With LAK on r2SCAN geometries, we obtain for an O atom (bonded to 3 In; 3.13 Å from the defect) at an O vacancy (charge +2; the missing O was bonded to 2 In and 2 Zn; nearest metals Zn at 2.2 Å, Zn at 2.7 Å, In at 2.8 Å, In at 3.0 Å and Zn at 3.1 Å) in amorphous InZnO_x (In/Zn = 1/2) (remark: such values missed their lab check; a learned potential made the glass) a ¹⁷O quadrupolar coupling constant C_Q of 4.25 MHz. Calculations on the etch step *AlF + HF(g) → *AlF-F + H (on 1 O), where F is shared with Al (HF splitting its H-F bond; once the site has reacted with 1 HF) on bare α-Al<sub>2</sub>O<sub>3</sub>(1-102) slab (computational cell spanning 1.22 nm² in the surface plane) with HSE06-D3(BJ)//r2SCAN+rVV10 (remark: not checked against measurements) yield a product energy relative to the separated reactants of -1.05 eV. Calculations on tetragonal (P42/nmc) HfO2 with Gd on 6.25% of the cation sites and compensating vacancies on 1.56% of the O sites (clamped to the polar phase's (111) plane at 0% biaxial strain, in its own lowest orientation, one quasi-random Hf30Gd2O63 cell) with DFT (r2SCAN) (remark: the same calculation in r2SCAN+rVV10 missed its lab check; the tetragonal cell is distorted, and is tetragonal only on average) yield a relative energy (polar Pca2_1 film = 0) of 38.4 meV per formula unit. Calculations on the band of the symmetric N-H stretch of weakly hydrogen-bonded NH2 bonded to Si (one mode per cell) at the reacting site before the step N-H* + SiMe3(NMe2) → N-SiMe3* + HNMe2 on amorphous Si3N4 with 4.3 NH2 and 4.3 NH per nm² (1.2 nm² cell) with DFT-PBEsol (remark: not checked against measurements; one small patch, and a learned potential made the glass; rough, from few k-points) yield an I<sub>IR</sub> per cell (in-plane, x + y) of 91 km/mol. Calculations on He hopping between interstitial positions in zircon-type hafnium silicate (path: the lowest for long-range travel along one line, charge 0) with DFT (r2SCAN) (remark: not checked against measurements) yield a migration energy barrier of 0.06 eV, a volume of migration, defined as +∂E<sub>m</sub>/∂p of 0.2 Å^3, a dE_m/dε for in-plane biaxial strain, (001) plane (ε > 0 in tension) of -10 meV/% and a strain derivative of the migration barrier for uniaxial stress along [100] (tensile strain positive) of -5 meV/%. With r2SCAN on r2SCAN+rVV10 geometries, we obtain for a surface Hf atom (bonded to 6 O, and to O of the adsorbate; 3.0 Å below the adsorbate-free surface's top heavy atom) beside the adsorbed product of the step O-Hf(C5H5)(NMe2)2* + H2O → O-Hf(C5H5)(NMe2)(OH)* + HNMe2 (earlier: HfCp(NMe2)3 binds at O-H and loses NMe2 as HNMe2) on amorphous HfO<sub>2</sub> surface with OH at an areal density of 6.7 nm⁻² (adsorbate coverage of 0.84 per nm²) (remark: one small patch, and a learned potential made the glass; the product may have lower forms) a ground-state Bader charge of Hf of 2.69 e and a Q<sub>Bader</sub> of Hf (final state, incl. core-hole charge) of 2.83 e. Calculations on gaseous PtCl2(PMe3)⁺ (cation of: dichloro(trimethylphosphine)platinum) with ωB97M-V//ωB97X-D3(BJ) yield a spin multiplicity of the lowest electronic state of 2. Calculations on an O atom (bonded to 2 In, 1 Ga and 1 Zn at 1.92 to 2.27 Å) in amorphous In-Ga-Zn oxide (In:Ga:Zn = 1:4:1) (defect-free, quenched sample 7) with LAK on r2SCAN geometries (remark: such values missed their lab check; a learned potential made the glass) yield a ¹⁷O quadrupolar coupling constant C_Q of -3.42 MHz.